DFT results

[a learned potential] a-Ge22Si18Se60: density = 3.801 g/cm³, number density = 33.46 atoms/nm³, mean coordination = 2.791
[r2SCAN+rVV10] amorphous Sb25Ge8Te40S27 (remark: a learned potential made the glass): density = 4.986 g/cm³, Young's modulus = 20.7 GPa, mean coordination = 2.53, mean bond length = 2.645 Å, formation energy = -0.0843 eV/atom
[r2SCAN with HSE06's shift] amorphous 79La2O3·21Y2O3 (remark: a learned potential made the glass): computed Tauc gap = 4.88 eV, refractive index at 633 nm = 2.075
[a learned potential] amorphous Sb20Ge12Ga6Se62: density = 4.731 g/cm³, number density = 33.05 atoms/nm³, mean coordination = 2.714
[r2SCAN] a-Si0.57Ca0.43O0.569N0.668 (remark: a learned potential made the glass): static dielectric constant = 11.1
[r2SCAN with HSE06's shift] a-Si17Te83 (remark: a learned potential made the glass; this method failed a lab check: Tauc gap, between like materials): computed Tauc gap = 0.721 eV
[r2SCAN with HSE06's shift] amorphous Ti60Al25Ge15 oxide (remark: a learned potential made the glass): computed Tauc gap = 4.10 eV, refractive index at 633 nm = 2.156
[r2SCAN] amorphous Ga56In22Si12W10 oxide (remark: a learned potential made the glass): static dielectric constant = 11.7
[r2SCAN] a-Ge25As10Se65 (remark: a learned potential made the glass): static dielectric constant = 8.57
[r2SCAN with HSE06's shift] a-Si0.95Zr0.05O0.633N0.911 (remark: a learned potential made the glass): computed Tauc gap = 4.01 eV, refractive index at 633 nm = 1.852
[r2SCAN+rVV10] a-Al0.37Si0.33B0.3O1.19N0.316 (remark: a learned potential made the glass): density = 2.491 g/cm³, Young's modulus = 100 GPa, mean coordination of the cations = 3.82, mean bond length = 1.661 Å, formation energy = -2.46 eV/atom
[r2SCAN with HSE06's shift] amorphous 45.4In2O3-46.2GeO2-8.5Al2O3 (mol%) (remark: a learned potential made the glass): refractive index at 633 nm = 1.969
[r2SCAN] a-Si45N30H25 (density 2.407 g/cm³) (remark: a learned potential made the glass): static dielectric constant = 9.18
[r2SCAN] amorphous 35.1Ga2O3-39.2SnO2-25.7SiO2 (mol%) (remark: a learned potential made the glass): static dielectric constant = 10.2
[r2SCAN+rVV10] amorphous 68.1TiO2-23.8ZnO-8.1Nb2O5 (mol%) (remark: a learned potential made the glass): density = 4.369 g/cm³, Young's modulus = 106 GPa, mean coordination of the cations = 5.41, mean bond length = 1.959 Å, formation energy = -2.95 eV/atom
[r2SCAN+rVV10] a-Al0.56Si0.44O1.382N0.225 (remark: a learned potential made the glass): density = 2.806 g/cm³, Young's modulus = 127 GPa, mean coordination of the cations = 4.24, mean bond length = 1.750 Å, formation energy = -2.76 eV/atom